Computed values

Formula, Space group, Functional, Remark, Result
CuZn2InS4, I-4, "an optimally tuned hybrid (PBE-based, with a spin-orbit correction)", -, excess of the minimum direct energy gap over Eg as predicted by the optimally tuned hybrid 0.00 eV
Sc2SiTe, R-3m, r2SCAN+rVV10, "without scattering by electrons; metallic, and in good metals electrons carry most of the heat; the lattice part leaves out scattering by electrons, so may be too high", "electronic thermal conductivity at 300 K from the Wiedemann–Franz law (r2SCAN) 34.00 W m⁻¹ K⁻¹; lattice thermal conductivity along the a axis at 300 K from the Boltzmann transport equation with r2SCAN 10.37 W m⁻¹ K⁻¹; κph(300 K) parallel to b from the Peierls–Boltzmann equation at the r²SCAN level 10.37 W m⁻¹ K⁻¹; lattice thermal conductivity κL in the c direction at 300 K from the phonon BTE with the r2SCAN functional 10.29 W m⁻¹ K⁻¹; mean κ_lat at 300 K with no phonon–isotope scattering (r2SCAN phonon BTE) 10.84 W m⁻¹ K⁻¹; r2SCAN-BTE phonon thermal conductivity at 300 K, maximised over all directions 10.37 W m⁻¹ K⁻¹"